DFT results

When the reaction APTES → C9H22NO3Si* + H* (by C-H scission; APTES = (3-aminopropyl)triethoxysilane) on bare W(110) (1.13 nm² cell) is calculated with r2SCAN+rVV10, the net Bader charge of the reacting W atom at the TS is 0.18 e, the net Bader charge of the reacting C atom at the TS is -1.00 e and the net Bader charge of the reacting H atom at the TS is -0.14 e.